Relaxed structures from a DFT study of interstitial O near the interface of amorphous Al2O3 on amorphous SiO2

They can include metastable forms and reference structures, such as a clean host or a free molecule. Learned potentials proposed many of the starting structures, and made any amorphous part.

A periodic cell (Al104O297Si70, charge -1, net moment 1 μB), relaxed in HSE06:
471
Lattice="11 11 0 -11 11 0 0 0 24.3453" pbc="T T T"
Al 2.221 8.897 0.02
Al 2.396 19.462 0.028
Al 2.559 2.936 0.062
O 3.999 8.81 0.128
Al -5.585 12.035 0.111
Al 5.295 12.066 0.121
Al 2.474 14.002 0.148
O 2.893 17.406 0.203
O 1.066 2.017 0.269
O 3.034 6.161 0.35
Si -3.872 7.468 0.262
Si 7.072 7.465 0.255
O -6.798 8.757 0.334
Si -2.096 5.224 0.392
O 1.008 13.067 0.394
Si -2.166 16.21 0.433
O -6.886 13.155 0.453
O 4.054 13.275 0.464
O -8.601 10.348 0.557
Al 6.004 15.863 0.571
Al -0.452 2.902 0.735
O 2.43 10.541 0.732
Al -10.093 11.289 0.707
Al -5.031 15.911 0.688
O -1.625 1.683 0.892
Al 0.865 11.365 0.906
Al -0.529 13.881 0.887
O -3.337 4.407 1.129
O -4.924 6.583 1.182
Al -1.138 7.805 1.228
O -2.897 8.357 1.249
O 8.032 8.418 1.216
O -3.379 15.399 1.185
Al -1.205 18.847 1.25
O 6.124 6.615 1.311
O -1.512 12.545 1.259
O 1.905 8.168 1.635
Al -7.141 10.085 1.569
O -1.5 17.116 1.637
O 2.678 3.646 1.701
O -1.482 6.087 1.659
Al 4.001 9.906 1.73
O -5.816 11.235 1.718
O 1.883 19.072 1.675
O 5.083 11.372 1.759
O 2.649 14.792 1.772
Al 2.387 17.393 1.938
Al 2.503 6.518 1.951
Al -6.812 13.906 2.142
O -5.574 15.082 2.103
O 5.447 15.153 2.063
Al 4.169 13.988 2.164
O -0.024 3.657 2.289
O 5.356 8.82 2.333
Al 8.475 12.316 2.282
O -0.107 14.617 2.43
O -10.342 10.97 2.458
O -0.458 8.549 2.596
Al 7.056 9.259 2.593
O 0.566 10.938 2.611
O 7.463 10.919 2.641
Al -2.499 12.293 2.624
O -0.476 19.562 2.618
Al -3.581 9.12 2.842
O -3.51 10.859 2.827
Al 1.305 20.319 2.81
Al -0.608 5.213 2.94
O 1.266 5.644 2.892
Al -5.549 6.797 2.93
Al 1.286 9.293 2.916
O 1.152 16.624 2.911
Al -3.867 4.157 2.965
O -5.176 8.476 2.956
Al -0.727 16.218 2.967
Al 1.595 3.777 3.071
Al 5.596 7.081 3.087
O -7.887 9.949 3.132
O -3.927 13.289 3.137
O 7.126 13.336 3.066
Al -3.924 15.142 3.051
O 3.045 9.977 3.247
Al 1.514 14.771 3.174
O 3.7 17.471 3.188
O 3.772 6.645 3.27
Al -5.091 11.877 3.291
Al 5.922 11.975 3.279
O -1.341 1.527 3.531
O -6.607 12.986 3.624
O -2.191 4.275 3.705
O 4.435 13.132 3.679
O -2.266 15.44 3.693
O 1.647 2.122 3.839
O 1.681 13.072 3.832
Al 0.285 1.046 3.871
O -4.576 5.637 3.937
O 7.043 8.114 3.905
Al 0.312 11.995 4.019
O -1.441 12.375 4.034
O -4.705 16.583 3.993
O -2.61 8.391 4.085
O -0.88 6.262 4.301
Al -0.805 8.009 4.32
O -0.907 17.336 4.289
O 2.77 4.138 4.379
Al -0.502 19.004 4.36
O 1.16 19.675 4.437
O 0.947 8.586 4.52
O 2.683 15.162 4.466
Al 3.08 5.81 4.744
Al -7.211 10.304 4.707
Al 3.87 10.397 4.745
O -5.505 10.846 4.709
O 5.581 10.924 4.68
Al 3.04 16.826 4.798
Al -2.008 2.459 4.912
Al -7.888 13.384 4.947
Al 3.12 13.429 5
O -1.722 20.038 5.053
Al -1.955 5.195 5.316
Al -1.95 16.258 5.325
O 0.082 0.103 5.41
O -0.385 2.889 5.488
O 0.227 10.945 5.513
O -8.13 11.571 5.548
Al -1.631 13.336 5.501
O -0.065 14.076 5.522
Al 7.607 8.265 5.632
O 3.516 8.859 5.594
O 2.949 11.627 5.622
O 8.245 11.952 5.554
O -7.539 8.852 5.681
Al -4.785 5.962 5.801
Al -3.118 8.241 5.796
O 4.422 16.702 5.814
Al -4.833 16.926 5.81
O 4.368 5.649 5.861
O -2.827 3.672 5.982
Al 1.854 8.355 5.959
Al 9.328 10.618 5.993
O -3.016 17.5 5.99
O -2.989 6.425 6.067
O 1.973 6.604 6.069
O -4.918 7.755 6.124
O -3.035 10.043 6.108
O -2.644 14.666 6.053
O 2.013 17.607 6.14
Al 1.681 19.355 6.067
O -1.172 8.327 6.173
Al -4.514 11.033 6.232
O 5.954 7.658 6.29
Al 6.584 11.213 6.315
O -0.237 18.889 6.33
Al -1.316 10.424 6.474
Al -9.544 11.191 6.526
O -0.744 5.345 6.649
O 7.765 9.805 6.641
Al 1.586 11.18 6.628
O -4.449 12.672 6.614
O -7.534 13.973 6.665
O 3.476 14.034 6.7
O -0.731 16.378 6.676
O -1.593 12.203 6.833
Al -0.153 3.741 6.941
Al -6.308 8.548 6.868
Al 4.649 8.599 6.893
O 6.2 12.748 7.005
Al -0.022 14.853 7.052
O -4.915 15.582 7.06
O 6.085 15.702 7.137
O 5.389 10.141 7.181
Al -3.891 14.168 7.169
Al 7.014 14.203 7.206
Al 4.314 4.513 7.269
O -5.397 9.988 7.273
Al 4.325 15.566 7.294
O 1.675 9.521 7.357
O -9.373 9.622 7.41
O 1.396 4.146 7.645
Al -1.237 6.817 7.553
O 1.269 1.457 7.723
Al 1.752 5.859 7.709
Al -1.106 17.799 7.655
O 9.808 10.974 7.776
O 1.254 12.449 7.775
O 1.512 15.222 7.751
Al 1.856 16.919 7.827
Al 2.492 2.815 8.248
O -0.873 10.442 8.212
O -1.028 2.945 8.301
O 3.413 5.767 8.326
Al 2.514 13.815 8.293
O 0.417 6.862 8.402
Al -0.518 12.292 8.378
O -0.902 14.09 8.411
O 3.533 16.872 8.352
O -2.108 19.134 8.378
Al -0.331 1.331 8.516
O -2.233 8.066 8.51
O -7.01 8.737 8.521
O 3.957 8.736 8.545
O 0.492 17.82 8.539
O -2.258 5.644 8.737
Al 8.749 9.861 8.737
O -2.258 16.727 8.752
Al 5.614 9.683 8.914
Al -8.561 9.402 9.018
Al 2.388 9.371 9.025
Al -5.286 9.558 8.999
O -3.647 14.311 8.969
O 7.333 14.328 9.007
O -6.774 14.55 8.965
O 4.209 14.621 9.011
Al -2.059 9.654 9.24
O 7.19 10.484 9.214
Al -2.048 3.993 9.342
O -3.674 10.332 9.339
Al -3.245 6.946 9.401
Al -2.035 15.071 9.351
Al -3.172 18.127 9.356
O -4.77 7.864 9.611
O 6.258 7.969 9.567
O -5.938 11.057 9.735
O 4.951 11.108 9.755
Al -5.195 14.634 9.828
O 1.876 2.687 9.949
Al 5.793 14.624 9.853
O -8.543 10.84 10.016
O 2.359 10.81 10.023
O 1.93 13.7 9.989
Al 3.653 5.307 10.127
Al 3.704 16.315 10.149
O -0.113 0.929 10.207
O 1.707 5.391 10.239
Al 0.654 6.813 10.18
O -0.195 12.013 10.208
O 1.847 8.16 10.274
O 1.801 16.42 10.275
Al 0.718 17.835 10.297
O 1.908 19.203 10.307
O 9.463 9.843 10.374
O -5.443 16.27 10.371
O 5.591 16.258 10.425
Al -4.338 11.597 10.513
Al 6.596 11.634 10.495
Al 1.551 12.211 10.841
O -1.191 4.056 10.86
O -1.484 9.833 10.855
O 8.262 12.144 10.902
Al -9.369 12.194 10.872
O -2.728 12.183 10.928
O -1.249 15.167 10.901
O -3.222 6.667 11.129
O 3.983 6.864 11.065
Al 5.859 6.973 11.13
Al -6.953 10.787 11.142
Si 9.592 11.262 11.073
O -5.095 13.38 11.096
O 5.881 13.374 11.118
O -3.202 17.755 11.074
O 4.014 17.862 11.122
Al -5.139 6.93 11.209
O -0.695 7.168 11.151
Al 3.967 10.773 11.152
Si -1.372 11.38 11.221
O -0.646 18.245 11.222
Al 1.48 3.902 11.309
Al 1.552 14.918 11.334
Si 2.881 7.929 11.592
Si 2.936 18.962 11.622
O 3.292 4.1 11.699
O 3.347 15.108 11.738
O -7.324 9.301 11.928
O 3.601 9.275 11.919
O 5.769 10.881 11.943
O -5.191 10.892 11.956
Si -1.94 6.973 12.132
O 3.055 11.948 12.108
O -7.869 11.964 12.099
Si -1.953 18.065 12.116
O 0.915 2.236 12.216
O -3.411 3.921 12.186
O 0.922 13.332 12.223
O -3.438 14.97 12.229
Si -1.822 4.176 12.353
Si -1.86 15.285 12.389
O 10.139 11.411 12.599
Si -4.578 13.934 12.588
Si 6.425 13.927 12.6
O 0.881 4.819 12.69
O 1.952 7.272 12.715
O 6.02 7.731 12.728
O -0.855 11.605 12.736
O 0.911 15.892 12.668
O -4.964 7.754 12.755
O 1.996 18.325 12.752
O -1.723 5.637 13.015
O -1.787 16.75 13.041
O -2.392 8.145 13.144
O -2.428 19.259 13.094
Si -0.298 1.804 13.242
O -1.331 3.014 13.329
Si 3.693 3.992 13.289
Si -0.253 12.995 13.322
O -5.705 14.825 13.331
Si 3.729 15.006 13.325
O -1.303 14.186 13.404
O 5.337 14.847 13.369
Si -4.88 11.219 13.507
Si 6.07 11.211 13.494
O -4.136 12.671 13.503
O 6.839 12.652 13.506
Si 1.623 5.916 13.571
Si 1.656 16.953 13.585
Si 7.07 8.385 13.75
Si -7.724 12.08 13.733
Si 3.232 12.086 13.733
Si -3.891 8.376 13.767
O -7.881 13.658 14.035
O 3.137 13.67 14.047
O 3.069 5.279 14.052
O -4.049 9.987 14.086
O 6.876 9.981 14.102
O 3.09 16.296 14.078
O -6.309 11.471 14.218
O 4.643 11.464 14.205
O -8.829 11.178 14.47
O 2.119 11.212 14.492
O 0.034 1.526 14.785
O 0.686 6.412 14.769
O 0.694 17.422 14.774
O 0.124 12.745 14.863
O -3.977 7.693 15.228
O 7.034 7.703 15.219
Si -9.939 11.581 15.575
Si 1.036 11.652 15.609
Si -0.015 6.545 16.195
O 0.215 10.399 16.155
Si 0.002 17.511 16.207
O 0.356 21.293 16.186
O -1.196 5.458 16.424
O -0.652 8.016 16.43
O -1.174 16.421 16.449
O -0.65 18.971 16.468
O -9.23 12.403 16.74
Si -4.139 7.837 16.817
Si 6.872 7.836 16.814
O 1.795 12.337 16.83
O -5.607 7.304 17.23
O 5.401 7.299 17.22
O -3.896 9.417 17.234
O 1.13 6.325 17.295
Si -0.311 9.354 17.263
O 7.119 9.41 17.271
O 1.171 17.274 17.28
Si -0.288 20.311 17.285
O -3.213 6.729 17.542
O -3.201 17.717 17.528
O -2.845 12.187 17.588
O 8.177 12.193 17.571
O 1.671 3.789 17.687
Si -2.16 5.531 17.731
O 1.716 14.75 17.735
Si -2.147 16.525 17.75
O -2.8 4.023 17.909
O -7.807 8.31 17.913
O 3.232 8.356 17.926
O 9.465 9.993 18.019
Si -3.046 10.582 18.033
Si 7.98 10.592 18.041
O -2.791 15.019 17.953
Si 1.838 2.251 18.085
O -1.564 9.971 18.055
Si 1.883 13.217 18.152
Si 1.847 5.279 18.267
O 3.408 5.708 18.25
Si -6.776 7.117 18.292
Si 4.226 7.12 18.281
Si 1.88 16.254 18.28
O 3.441 16.689 18.293
O 0.738 9.021 18.429
Si 8.024 13.531 18.549
O 0.711 19.969 18.493
Si -2.96 13.52 18.58
O -7.723 13.021 18.793
O 3.331 12.981 18.83
O -1.262 6.077 18.97
Si -8.779 9.005 18.99
Si 2.222 8.997 19.006
O -1.247 17.091 18.982
O 0.731 1.704 19.154
O -8.328 10.521 19.189
O 6.539 13.293 19.179
O 2.638 10.502 19.328
O 0.79 12.697 19.251
O -4.426 13.294 19.262
O -3.774 10.732 19.479
O 7.309 10.78 19.514
O 1.101 5.285 19.715
O 1.131 16.303 19.722
O -1.941 2.47 19.817
O 4.74 7.225 19.823
O -6.262 7.289 19.835
O -1.883 13.424 19.808
Si -7.679 11.815 19.874
Si 3.371 11.791 19.929
Si -4.645 11.936 20.14
Si 6.372 11.97 20.122
O 4.876 11.415 20.206
O -6.177 11.495 20.241
Si -0.351 5.773 20.274
O 2.353 8.068 20.325
Si -0.324 16.78 20.28
O 2.371 19.159 20.358
Si 0.779 1.434 20.768
Si 0.869 12.411 20.859
Si 3.719 7.556 21.049
O -1.244 15.705 21.039
O -1.305 4.742 21.064
Si -7.301 7.557 21.057
O -8.641 12.225 21.132
Si -1.414 3.166 21.198
O 2.465 12.288 21.204
Si -1.391 14.141 21.19
O -0.097 0.196 21.285
O -0.062 6.894 21.369
O 0.122 11.101 21.407
O -0.041 17.86 21.413
O 0.11 2.696 21.505
O -4.243 12.186 21.648
O 6.682 12.39 21.616
O 0.091 13.613 21.593
O 4.376 8.792 21.851
O 3.397 17.244 21.922
O 3.471 6.32 22.032
O -6.654 8.669 22.028
O -1.067 20.025 22.095
O -1.086 9.035 22.211
O -2.383 2.821 22.433
O -2.45 13.88 22.371
Si 10.082 10.556 22.542
Si -0.005 7.892 22.62
Si -0.773 10.544 22.65
Si -0.004 18.92 22.623
O 8.627 11.209 22.767
Si -3.213 12.532 22.82
Si 7.717 12.536 22.834
O 1.492 8.423 22.905
O -2.144 11.339 22.858
O 1.517 19.379 22.918
O 2.642 4.073 23.154
O 2.467 15.153 23.249
Si -5.928 9.196 23.336
Si 4.998 9.22 23.251
O 5.178 10.784 23.347
Si 3.431 16.426 23.311
Si 3.545 5.391 23.361
O -5.86 10.762 23.356
O -4.516 8.42 23.518
O 6.36 8.363 23.512
O -5.902 15.957 23.593
O 4.96 15.965 23.598
O -3.01 6.29 23.873
O -3.039 17.29 23.893
O -0.152 21.563 23.944
O -0.509 7.357 24.058
O -0.022 10.481 24.075
O -0.549 18.468 24.072
O -0.978 4.294 24.156
O -4.058 12.748 24.164
O 6.83 12.801 24.157
O -1.065 15.216 24.248

A periodic cell (Al104O297Si70, charge -2), relaxed in HSE06:
471
Lattice="11 11 0 -11 11 0 0 0 24.3453" pbc="T T T"
Al 2.199 8.918 0.017
Al 2.399 19.479 0.027
Al 2.545 2.941 0.061
O 3.971 8.822 0.108
Al -5.595 12.036 0.116
Al 5.285 12.078 0.117
Al 2.459 14.011 0.153
O 2.897 17.405 0.213
O 1.052 2.022 0.264
O 3.026 6.16 0.345
Si -3.875 7.461 0.266
Si 7.058 7.473 0.286
O -6.792 8.761 0.338
Si -2.107 5.218 0.394
O -6.907 13.147 0.447
O 0.99 13.079 0.399
O 4.042 13.287 0.446
Si -2.167 16.221 0.447
O -8.585 10.361 0.53
Al 5.991 15.853 0.579
Al -0.47 2.892 0.741
O 2.412 10.557 0.735
Al -10.082 11.288 0.697
Al -5.026 15.901 0.683
O -1.65 1.68 0.898
Al 0.845 11.379 0.917
Al -0.54 13.901 0.91
O -3.347 4.403 1.129
O -4.928 6.576 1.184
Al -1.142 7.804 1.23
O -2.902 8.356 1.25
O -3.375 15.404 1.197
O 6.097 6.603 1.311
O 8.02 8.407 1.259
O -1.517 12.555 1.275
Al -1.208 18.86 1.275
O 1.883 8.172 1.623
Al -7.15 10.086 1.58
O -1.489 17.125 1.637
O 2.667 3.648 1.7
O -1.487 6.086 1.653
Al 3.998 9.921 1.722
O -5.821 11.24 1.721
O 1.896 19.087 1.67
O 5.052 11.408 1.76
O 2.642 14.782 1.779
Al 2.478 6.519 1.94
Al 2.388 17.411 1.95
Al -6.825 13.901 2.138
O -5.575 15.058 2.083
O 5.44 15.136 2.066
Al 4.16 13.97 2.166
O -0.04 3.651 2.289
O 5.352 8.84 2.274
Al 8.464 12.305 2.297
O -10.337 10.97 2.437
O -0.116 14.647 2.443
O -0.469 8.552 2.599
Al 7.052 9.249 2.646
O 0.555 10.94 2.62
O 7.425 10.924 2.626
Al -2.505 12.299 2.642
O -0.458 19.572 2.617
Al -3.584 9.124 2.846
O -3.515 10.862 2.835
Al 1.266 20.296 2.823
Al -0.626 5.208 2.941
O 1.245 5.641 2.875
Al -5.549 6.798 2.936
Al 1.28 9.295 2.916
O 1.16 16.635 2.922
Al -3.872 4.153 2.972
O -5.176 8.476 2.951
Al -0.718 16.268 2.994
Al 1.579 3.773 3.068
Al 5.552 7.07 3.072
O -7.901 9.952 3.132
O 7.123 13.335 3.083
Al -3.925 15.147 3.065
O 3.041 9.975 3.245
O -3.931 13.291 3.155
Al 1.508 14.782 3.182
O 3.705 17.472 3.191
O 3.739 6.647 3.263
Al -5.106 11.881 3.303
Al 5.917 11.973 3.285
O -1.348 1.515 3.542
O -6.619 12.992 3.625
O -2.196 4.292 3.694
O 4.428 13.128 3.69
O -2.262 15.466 3.704
O 1.633 2.119 3.831
O 1.674 13.075 3.832
Al 0.284 1.023 3.858
O -4.577 5.637 3.937
O 6.883 8.063 3.914
Al 0.309 11.999 4.03
O -1.44 12.385 4.045
O -4.744 16.549 3.984
O -2.617 8.39 4.089
O -0.881 6.262 4.303
Al -0.812 8.008 4.325
O -0.929 17.406 4.293
O 2.742 4.137 4.383
O 1.136 19.696 4.448
O 0.942 8.587 4.519
O 2.682 15.164 4.47
Al -0.592 19.111 4.471
Al 3.067 5.806 4.744
Al -7.243 10.28 4.72
Al 3.87 10.399 4.743
O -5.528 10.842 4.712
O 5.585 10.913 4.685
O 9.028 9.167 4.755
Al 3.041 16.833 4.805
Al -2.01 2.418 4.942
Al -7.905 13.374 4.946
Al 3.113 13.434 5.003
Al -1.96 5.186 5.311
Al -1.946 16.297 5.331
O 0.075 0.079 5.39
O -0.393 2.881 5.498
O 0.223 10.943 5.519
O -8.146 11.572 5.546
Al -1.623 13.353 5.51
O -0.05 14.076 5.542
Al 7.579 8.278 5.586
O 3.511 8.866 5.6
O 2.942 11.626 5.62
O 8.233 11.919 5.571
O -7.57 8.841 5.694
Al -4.788 5.957 5.808
Al -3.13 8.239 5.8
O 4.434 16.67 5.808
Al -4.839 16.933 5.798
O 4.356 5.648 5.856
Al 9.323 10.543 5.931
O -3.043 17.518 5.95
O -2.837 3.658 5.972
Al 1.851 8.357 5.958
O -2.993 6.42 6.066
O 1.964 6.607 6.067
O -4.928 7.75 6.137
O -3.044 10.043 6.11
O -2.631 14.682 6.062
O 2.035 17.589 6.134
Al 1.527 19.313 6.106
O -1.179 8.322 6.176
Al -4.53 11.032 6.228
O 5.942 7.652 6.317
Al 6.612 11.204 6.336
O -0.272 19.052 6.341
Al -1.327 10.433 6.476
Al -9.558 11.167 6.525
O -0.751 5.34 6.647
Al 1.584 11.177 6.631
O -4.443 12.674 6.602
O 7.808 9.758 6.708
O -7.536 13.973 6.662
O 3.474 14.028 6.707
O -0.722 16.413 6.669
O -1.596 12.208 6.834
Al -0.153 3.739 6.944
Al -6.336 8.55 6.865
Al 4.647 8.602 6.899
O 6.205 12.739 7.021
O -4.919 15.581 7.049
Al -0.031 14.889 7.057
O 5.409 10.135 7.184
Al -3.888 14.174 7.161
Al 7.016 14.197 7.213
O 6.094 15.698 7.152
Al 4.314 4.513 7.261
O -5.407 9.986 7.273
Al 4.333 15.555 7.296
O 1.672 9.517 7.362
O -9.363 9.63 7.437
Al -1.239 6.814 7.549
O 1.395 4.148 7.645
Al -0.991 17.928 7.566
O 1.266 1.458 7.71
Al 1.754 5.859 7.705
O 9.814 10.981 7.74
O 1.26 12.438 7.787
O 1.511 15.224 7.763
Al 1.883 16.918 7.8
Al 2.487 2.809 8.237
O -0.878 10.445 8.212
O -1.029 2.945 8.301
O 3.413 5.77 8.322
Al 2.507 13.815 8.296
O 0.415 6.856 8.403
Al -0.517 12.3 8.374
O -0.893 14.093 8.41
O 3.548 16.862 8.356
O -2.064 19.126 8.409
Al -0.339 1.321 8.491
O -2.23 8.061 8.515
O -7.001 8.731 8.541
O 0.554 17.84 8.534
O 3.961 8.741 8.55
O -2.256 5.639 8.739
Al 8.74 9.858 8.672
O -2.246 16.714 8.732
Al 5.631 9.671 8.917
Al -8.56 9.394 9.023
Al 2.391 9.37 9.027
Al -5.293 9.549 8.997
O -3.644 14.3 8.962
O 7.336 14.322 9.015
O -6.772 14.557 8.965
O 4.212 14.611 9.019
Al -2.061 9.652 9.238
O 7.195 10.492 9.213
Al -2.045 3.988 9.343
O -3.677 10.326 9.337
Al -2.029 15.084 9.338
Al -3.134 18.106 9.332
Al -3.241 6.941 9.405
O -4.761 7.859 9.622
O 6.28 7.96 9.557
O -5.938 11.053 9.737
O 4.954 11.097 9.757
Al -5.186 14.63 9.818
O 1.888 2.685 9.946
Al 5.794 14.618 9.857
O -8.54 10.831 10.03
O 2.359 10.805 10.031
O 1.934 13.697 9.997
Al 3.666 5.301 10.117
O -0.113 0.942 10.19
O 1.715 5.387 10.242
Al 0.659 6.807 10.179
O -0.196 12.011 10.209
Al 3.708 16.312 10.152
O 1.852 8.154 10.274
O 9.461 9.854 10.334
O 1.814 16.416 10.301
Al 0.733 17.833 10.286
O 1.918 19.203 10.332
O -5.434 16.262 10.371
O 5.596 16.25 10.434
Al -4.338 11.592 10.509
Al 6.602 11.629 10.492
Al 1.551 12.207 10.84
O -1.192 4.056 10.863
O -1.483 9.827 10.853
Al -9.372 12.19 10.859
O -2.73 12.174 10.932
O 8.261 12.151 10.908
O -1.248 15.152 10.899
Si 9.592 11.26 11.046
O -3.212 6.659 11.135
O 3.996 6.861 11.054
Al 5.883 6.968 11.11
Al -6.955 10.78 11.142
O -5.092 13.378 11.094
O 5.881 13.37 11.125
O -3.184 17.75 11.064
O 4.022 17.858 11.133
Al -5.134 6.924 11.211
O -0.683 7.161 11.162
Al 3.97 10.766 11.152
Si -1.371 11.375 11.219
O -0.62 18.238 11.232
Al 1.492 3.896 11.307
Al 1.561 14.915 11.344
Si 2.894 7.92 11.586
Si 2.946 18.959 11.638
O 3.299 4.095 11.704
O 3.356 15.095 11.753
O -7.313 9.298 11.947
O 3.605 9.268 11.922
O 5.774 10.876 11.944
O -5.184 10.886 11.956
Si -1.932 6.964 12.137
O 3.06 11.938 12.115
O -7.859 11.965 12.1
Si -1.938 18.057 12.106
O 0.921 2.229 12.21
O -3.409 3.917 12.2
O 0.927 13.323 12.228
O -3.437 14.97 12.235
Si -1.819 4.168 12.356
Si -1.857 15.279 12.384
O 10.145 11.399 12.575
Si -4.575 13.93 12.584
Si 6.429 13.918 12.605
O 0.89 4.81 12.693
O 1.968 7.262 12.714
O 6.032 7.723 12.716
O -0.854 11.597 12.736
O 0.925 15.878 12.69
O -4.955 7.747 12.759
O 2.023 18.32 12.781
O -1.716 5.628 13.022
O -1.778 16.743 13.037
O -2.415 19.249 13.091
Si -0.296 1.788 13.226
O -2.383 8.135 13.153
O -1.324 3.003 13.327
Si 3.697 3.984 13.292
Si -0.253 12.989 13.32
O -5.701 14.814 13.338
Si 3.736 14.993 13.337
O -1.304 14.179 13.403
O 5.344 14.834 13.385
Si -4.872 11.216 13.504
Si 6.077 11.201 13.493
O 6.843 12.643 13.513
O -4.128 12.668 13.501
Si 1.633 5.909 13.569
Si 1.671 16.944 13.597
Si 7.082 8.376 13.738
Si -7.714 12.075 13.732
Si 3.24 12.074 13.738
Si -3.884 8.373 13.767
O -7.878 13.652 14.042
O 3.074 5.27 14.059
O -4.039 9.984 14.086
O 6.886 9.971 14.098
O 3.145 13.655 14.061
O 3.101 16.281 14.098
O 4.65 11.447 14.21
O -6.299 11.469 14.221
O -8.816 11.17 14.472
O 2.127 11.203 14.505
O 0.031 1.5 14.77
O 0.693 6.412 14.766
O 0.706 17.414 14.787
O 0.124 12.738 14.862
O -3.979 7.695 15.233
O 7.039 7.695 15.212
Si -9.932 11.576 15.567
Si 1.038 11.651 15.611
Si -0.011 6.547 16.189
O 0.218 10.399 16.162
Si 0.007 17.511 16.212
O 0.377 21.29 16.199
O -1.193 5.462 16.42
O -0.65 8.017 16.428
O -1.17 16.421 16.456
O -0.647 18.972 16.469
O -9.231 12.421 16.723
Si -4.14 7.839 16.82
Si 6.874 7.835 16.804
O 1.788 12.342 16.836
O -5.607 7.305 17.241
O 5.402 7.303 17.214
O -3.895 9.419 17.239
O 1.131 6.332 17.295
Si -0.309 9.353 17.267
O 7.123 9.41 17.261
O 1.17 17.281 17.294
Si -0.283 20.31 17.288
O -3.212 6.731 17.541
O -3.202 17.717 17.526
O -2.839 12.188 17.591
O 8.179 12.195 17.564
O 1.672 3.799 17.687
Si -2.158 5.532 17.726
O 1.708 14.755 17.744
Si -2.145 16.529 17.754
O -2.802 4.026 17.898
O -7.812 8.304 17.917
O 3.238 8.365 17.928
O 9.466 9.997 18.013
Si -3.044 10.583 18.037
Si 7.981 10.594 18.031
O -2.787 15.021 17.958
Si 1.838 2.258 18.073
O -1.563 9.967 18.06
O 3.407 5.716 18.25
Si 1.875 13.221 18.157
Si 1.847 5.288 18.268
Si -6.777 7.116 18.301
Si 4.23 7.125 18.279
Si 1.877 16.258 18.292
O 3.44 16.687 18.304
O 0.74 9.016 18.432
Si 8.024 13.534 18.54
O 0.705 19.964 18.503
Si -2.958 13.522 18.582
O -7.724 13.022 18.782
O 3.324 12.986 18.833
O -1.262 6.076 18.966
Si -8.782 9.003 18.993
Si 2.226 8.999 19.009
O -1.248 17.101 18.987
O 0.728 1.709 19.137
O -8.328 10.521 19.173
O 6.537 13.295 19.166
O 2.632 10.507 19.333
O 0.785 12.699 19.256
O -4.429 13.296 19.254
O -3.774 10.736 19.481
O 7.303 10.781 19.501
O 1.101 5.295 19.716
O 1.126 16.307 19.733
O -1.942 2.481 19.808
O 4.749 7.225 19.82
O -6.265 7.293 19.843
O -1.886 13.423 19.814
Si -7.683 11.816 19.862
Si 3.366 11.796 19.932
Si -4.649 11.941 20.138
Si 6.37 11.972 20.113
O 4.873 11.42 20.199
O -6.181 11.498 20.232
Si -0.353 5.781 20.274
O 2.365 8.069 20.326
Si -0.329 16.787 20.289
O 2.371 19.167 20.365
Si 0.772 1.442 20.751
Si 0.864 12.418 20.866
O -1.257 15.709 21.034
O -1.309 4.75 21.063
Si -7.303 7.563 21.068
Si 3.732 7.558 21.051
O -8.65 12.222 21.117
Si -1.414 3.172 21.192
O 2.46 12.293 21.207
Si -1.397 14.145 21.195
O -0.121 0.215 21.258
O -0.072 6.909 21.362
O 0.114 11.112 21.418
O -0.049 17.858 21.428
O 0.116 2.712 21.485
O -4.25 12.2 21.643
O 6.685 12.395 21.602
O 0.087 13.624 21.595
O 4.398 8.794 21.843
O 3.396 17.248 21.929
O 3.477 6.323 22.032
O -6.656 8.677 22.034
O -1.059 20.037 22.073
O -1.1 9.046 22.21
O -2.377 2.816 22.424
O -2.459 13.887 22.371
Si 10.078 10.567 22.527
Si -0.015 7.905 22.617
Si -0.012 18.93 22.632
Si -0.786 10.553 22.658
O 8.618 11.207 22.763
Si -3.226 12.542 22.823
Si 7.712 12.537 22.829
O 1.48 8.444 22.894
O -2.158 11.349 22.861
O 1.514 19.373 22.922
O 2.638 4.074 23.148
Si -5.922 9.197 23.343
Si 4.996 9.226 23.256
O 5.175 10.79 23.348
O 2.456 15.16 23.251
Si 3.427 16.429 23.32
Si 3.545 5.389 23.361
O -5.836 10.762 23.353
O -4.517 8.409 23.515
O 6.356 8.373 23.535
O -5.904 15.95 23.589
O 4.956 15.962 23.597
O -3.01 6.288 23.873
O -3.053 17.298 23.914
O -0.138 21.587 23.913
O -0.511 7.369 24.056
O -0.037 10.487 24.082
O 6.816 12.816 24.139
O -0.576 18.501 24.076
O -0.99 4.286 24.156
O -4.075 12.764 24.162
O -1.075 15.222 24.247
